First-principles data

At the r2SCAN level, LiNi3Al4 (space group P4/mmm, #123) shows a ΔHf of -0.53 eV atom⁻¹.